- monoclinic ZrO2 in P21/c, C on O's site next to C on O's site, charge +1, spin 1/2, on the O site with 3 Zr at a mean 2.09 Å and the O site with 3 Zr at a mean 2.09 Å, about C1 symmetry, nucleus: Zr with 6 O at 2.04 to 2.29 Å and 1 C at 2.36 Å, 3.27 Å from the atom with the most spin: r2SCAN on HSE06 geometries (remark: not checked against measurements) ⁹¹Zr quadrupole coupling constant C_Q -26.6 MHz
- HfZrO₄ in No. 7, complex of a strontium-on-hafnium substitution and a strontium-on-hafnium substitution (SrHf–SrHf), polar orthorhombic phase, Hf and Zr in alternate (001) planes, charge -1, spin 1/2, about C1 symmetry, nucleus: Zr with 7 O at 2.03 to 2.38 Å, 2.11 Å from the atom with the most spin: HSE06 (remark: this charge is never the stable one; the sign means little, as η is near 1) ⁹¹Zr quadrupole coupling constant C_Q -22.1 MHz, asymmetry parameter η 0.95